First-principles data

[DFT-HSE06] ScPtCoIn (F-43m): ΔH_f = -0.90 eV/atom
[DFT-PBEsol] Li3AsSe3S (Cm): bulk elastic modulus = 28 GPa